DFT results

Task: estimate the r2SCAN with HSE06 band edges result for a film of crystalline HfAlN2 on a-ZrO2 (remark: a learned potential made the glass; doubtful).
Answer: EF − Ev at the interface 4.371 eV

Q: What does r2SCAN with hybrid band edges give for gallium nitride with an a-Zn0.9Si0.1O1.1 overlayer (remark: a learned potential made the glass)?
A: The valence band offset (barrier for holes) is 0.625 eV.

Task: estimate the r2SCAN with HSE06 band edges result for a film of crystalline RuW on a-ZrO2, with 7 interfacial O atoms per nm² (remark: a learned potential made the glass; doubtful).
Answer: EF − Ev at the interface 3.117 eV

Task: estimate the r2SCAN with HSE06 band edges result for a film of Pb3Cu on a-Al2O3 (remark: a learned potential made the glass; doubtful).
Answer: EF − Ev at the interface 4.295 eV

Task: estimate the r2SCAN with HSE06 band edges result for a film of largely disordered magnesium on a-Al2O3, with 7 interfacial O atoms per nm² (remark: a learned potential made the glass; doubtful).
Answer: EF − Ev at the interface 5.238 eV

Task: estimate the r2SCAN with hybrid band edges result for gallium nitride with an a-Hf2Y2O7 overlayer (remark: a learned potential made the glass).
Answer: valence band offset (barrier for holes) 1.305 eV

Q: What does r2SCAN with HSE06 band edges give for a film of crystalline TiZrC2 on a-Al2O3, with 4.5 interfacial O atoms per nm² (remark: a learned potential made the glass; doubtful)?
A: The EF − Ev at the interface is 4.61 eV.

Q: What does r2SCAN with HSE06 band edges give for Sb3In on amorphous Al2O3 (remark: a learned potential made the glass; doubtful)?
A: The EF − Ev at the interface is 3.821 eV.